Within r2SCAN, RuNi2Si3 (space group No. 123) is found to have a ΔHf of -0.37 eV atom⁻¹.

Cs2LiRhF6 (space group P-3m1) was studied in HSE06 (remark: doubtful: it includes the strain energy of another functional's geometry), where its ΔHf equals -2.59 eV atom⁻¹.

Within r2SCAN, RhPt4Al5 (space group No. 83) is found to have a ΔHf of -1.02 eV atom⁻¹.

Within PBEsol, MgNa2SnSSe3 (space group Cm) is found to have a ΔHf of -0.86 eV atom⁻¹.